wurtzite AlN (P63mc), interstitial N next to interstitial N, charge +1, spin 1/2, about C1 symmetry, nucleus: Al with 4 N at 1.87 to 1.88 Å, 2.66 Å from the atom with the most spin / DD-PBE0 on HSE06 geometries (remark: the isotropic part lacks core polarization) / isotropic ²⁷Al HFCC: 15.7 MHz / b(²⁷Al) = (A_∥ − A_iso)/2: 1.84 MHz
theta-Al2O3, hydrogen-vacancy pair (H_i–V_Al), charge -1, spin 1/2, on the Al site with 4 O at a mean 1.77 Å, about Cs symmetry, nucleus: Al with 4 O at 1.73 to 1.79 Å, 3.19 Å from the atom with the most spin / DD-PBE0 on HSE06 geometries (remark: the isotropic part lacks core polarization) / isotropic ²⁷Al HFCC: -0.42 MHz / b(²⁷Al) = (A_∥ − A_iso)/2: 0.60 MHz